MnTe2S6 [C2/m]
functional: BEEF-vdW
max. atomic spin moment m_s: 2.844 μ_B

Ni7Zn3 [C2/m], Al dopant on a Ni site (Al_{Ni}) (site 2 of 4), 14.3% Al
functional: HSE06
remark: doubtful: the cell isn't fully relaxed
N(E) within ~0.4 eV of E_F: 0.309 states/eV per atom
degree of spin polarisation around E_F: -11.89 %
net μ_spin per cell: 2.189 μ_B
max. atomic spin moment m_s: 0.917 μ_B

AgAl3As2Te2 [P-4m2]
functional: r²SCAN+D3(BJ)
theoretical maximum bandgap in the neighbourhood of the Fermi energy: 1.187 eV
theoretical energy gap between occupied and unoccupied states: 1.187 eV

MgPSe3, Si dopant on a P site (Si_{P}) in a sheet, 7.14% Si
functional: r²SCAN+D4
remark: doubtful: the moment doesn't fit the electron count, so bands are partly filled on this k-mesh
net μ_spin per cell: 0.500 μ_B
max. atomic spin moment m_s: 0.033 μ_B